| compound | system | method | remark | lower limit of log10 of the uptake rate on Ru(0001) over that on Al2O3 (150 °C) | lower limit of log10 of the uptake rate on Ru(0001) over that on Al2O3 (250 °C) | lower limit of log10 of the uptake rate on Ru(0001) over that on Al2O3 (350 °C) | upper limit of log10 of the uptake rate on Ru(0001) over that on Al2O3 (150 °C) | upper limit of log10 of the uptake rate on Ru(0001) over that on Al2O3 (250 °C) | upper limit of log10 of the uptake rate on Ru(0001) over that on Al2O3 (350 °C) |
|---|---|---|---|---|---|---|---|---|---|
| Ru(0001) (clean) vs. a-Al$_2$O$_3$ (7.2 OH nm⁻²) | initial uptake of (benzene)(1,3-cyclohexadiene)ruthenium with no inhibitor, precursor pressure of 10 Pa | transition-state theory on optB88-vdW//r²SCAN+rVV10 (no better than guessing on published processes) | r2SCAN+rVV10 missed its lab check on sticking probabilities; first steps on ideal surfaces, not a film's selectivity; one patch of a glass that a learned potential made; the limits are for a further step that takes 1 s or no time; the slab has a lower form; this approach missed its lab check on selectivity; uptake on Al2O3 may be too low; uptake on Ru(0001) may be too high | 4.5 | 4.9 | 5.1 | 8.6 | 10.6 | 12.0 |